According to PBEsol, Nb2Ta2As4SbP3 (Cm) has an average nearest-neighbor distance around P (CN = 6) of 2.682 angstrom and an average nearest-neighbor distance around Sb (CN = 6) of 2.749 angstrom. At the r2SCAN level, Nb3Ta3AsP5 (Cm) shows an average nearest-neighbor distance around P (CN = 6) of 2.542 angstrom and an average nearest-neighbor distance around As (CN = 6) of 2.600 angstrom.